antifluorite Li2Te (space group Fm-3m), (111) slab, 7.4 Å thick film | GGA-PBEsol | γ_surf: 0.3 J/m^2
hexagonal MoP (space group P-6m2), (11-20) slab, 6.5 Å thick film | GGA-PBE | work function: 4.6 eV
tetragonal NbP (space group I4_1md), (110) slab, 4.7 Å thick film | PET-OMAD-S (machine-learned potential) | γ_surf: 2.3 J/m^2
Cd3PbSe4 (space group Pm-3m) | PET-OMAD-S (machine-learned potential) | Θ_D (elastic): 222.4 K
α-cristobalite-like CO2 (space group P4_12_12), (100) slab, 4.0 Å thick film | GGA-PBEsol | valence band maximum below the vacuum level: 8.1 eV
orthorhombic NiYSi3 (space group Cmmm), (100) slab, 3.9 Å thick film | GGA-PBE | DOS within ~0.2 eV of E_F: 0.595 states/eV per atom
monoclinic ordered Mg0.25Cd0.75O (space group Cm), (010) slab, 8.9 Å thick film | LDA (remark: doubtful: it includes the strain energy of another functional's geometry) | γ_surf: 1.0 J/m^2
orthorhombic ZrO2 (space group Pca2_1), neutral Zr vacancy, 24 atoms per supercell | r²SCAN | net spin magnetisation per cell: 4 Bohr magnetons | maximum local spin moment: 0.880 Bohr magnetons
rhombohedral WSiC2 (space group R3m) | GGA-PBE | DOS within ~0.4 eV of E_F: 0.414 states/eV per atom
HfSnGe2O8 (space group P-1) | LDA | mass density: 7.476 g/cm³ | average nearest-neighbour interatomic distance: 1.907 angstrom | lattice constant a: 4.598 angstrom | b-axis lattice constant: 5.443 angstrom | unit cell dimension c: 5.448 angstrom | Sn–neighbour distance averaged over the 6 closest atoms: 2.046 angstrom
monoclinic B3AlP2As2 (space group Cm), (010) slab, 6.8 Å thick film | LDA | electron affinity (EA): 4.9 eV
rhombohedral SbAsI6 (space group R3), nanosheet, 1L | PBE0@PBE | theoretical electronic band gap: 3.4 eV